the reaction IrCp(CO)2* + O* → Ir(CO)2* + cyclo[CH(O)CHCHCHCH]* on Ir(100)
functional: rev-vdW-DF2
remark: this method puts whole depositions too far uphill; an adsorbate's ring lies on the surface, and has nearly left its metal
energy change of the surface reaction, each species adsorbed on its own: 0.12 eV